At the r2SCAN meta-GGA level, trigonal Al8Mg3Na (space group P3m1, #156) shows a ΔH_f of 0.0 eV per atom.

According to r2SCAN meta-GGA, W5MnB18 (space group P3m1) has a ΔH_f of -0.2 eV per atom.

According to r²SCAN+U, tetragonal NiLiSbO4 (space group P4122, #91) has a ΔH_f of -1.7 eV per atom.

At the r²SCANh level, monoclinic Al16Zn15CdO16N16 (space group Cm, #8) shows a ΔH_f of -1.7 eV per atom.

According to r²SCAN+rVV10, Y5SiTe4 (space group I4/m) has a ΔH_f of -1.5 eV per atom.

At the r2SCAN meta-GGA level, monoclinic Sr3P3N7 (space group P2/c, #13) shows a ΔH_f of -1.2 eV per atom.

At the r²SCAN+U level, triclinic Cr8Sc7SrTe8O48 (space group P-1, #2) shows a ΔH_f of -2.3 eV per atom.

According to r²SCAN+U, monoclinic RaFe2P2O8 (space group P21/c, #14) has a ΔH_f of -2.5 eV per atom.

At the r²SCAN+rVV10 level, hexagonal NbNaO2 (space group P63/mmc, #194) (no spin) shows a ΔH_f of -2.5 eV per atom.

At the HSEsol level, monoclinic BaS2C2N2 (space group C2/c, #15) shows a ΔH_f of -0.5 eV per atom.

According to r2SCAN meta-GGA, D0a Cu3Ti has a ΔH_f of -0.1 eV per atom.

As measured, Fe2O3 (R-3c) has a formation enthalpy of -824.2 kJ/mol. At the r²SCAN+U level, α-Fe2O3 (space group R-3c) shows a ΔH_f of -1.7 eV per atom.